Calculated properties

| crystal | system | theory | remark | result |
|---|---|---|---|---|
| a-Hf2Si2O5N2 | reaction Hf-N + H2O → Hf-OH + H-N of one molecule with one Hf-N bond, at one 2.08 Å bond picked for a low transition state and for a low product, with the attacked Hf bonded to 3 N and 2 O, and the leaving N to 1 Si and 2 Hf at angles of 97° and 117° to the bond, at the transition state | r2SCAN+rVV10 | a learned potential made the glass; other bonds change too; the attacked bond doesn't fully break | net Bader charge of the hafnium atom under attack 2.46 e; Bader charge q(N) of the leaving atom -1.94 e; partial charge (Bader) on the molecule's O -1.32 e; partial charge (Bader) on the transferred H 0.54 e |
| a-HfSiO4 | reaction Hf-O + H2 → Hf-H + H-O of one molecule with one Hf-O bond, at one 2.07 Å bond picked as typical, with the attacked Hf bonded to 6 O, and the leaving O to 1 Si and 2 Hf at angles of 100° and 141° to the bond, before the molecule comes | r2SCAN+rVV10 | a learned potential made the glass | net Bader charge of the hafnium atom under attack 2.69 e; Bader charge q(O) of the leaving atom -1.43 e |
| amorphous HfO2 | reaction Hf-O + CH3OH → Hf-OCH3 + H-O of one molecule with one Hf-O bond, at one 2.17 Å bond picked as typical, with the attacked Hf bonded to 7 O, and the leaving O to 4 Hf at angles of 101°, 106° and 130° to the bond, with the molecule beside it, before it reacts | r2SCAN+rVV10 | a learned potential made the glass; other bonds change too | net Bader charge of the hafnium atom under attack 2.65 e; Bader charge q(O) of the leaving atom -1.31 e; partial charge (Bader) on the molecule's O -1.25 e; partial charge (Bader) on the transferred H 0.65 e |